[PBEsol on r2SCAN geometries] molybdenum monocarbide (MoC) [No. 187], Na in an interstitial position (remark: not checked against measurements): dissolution energy of Na, referenced to bulk Na = 10.66 eV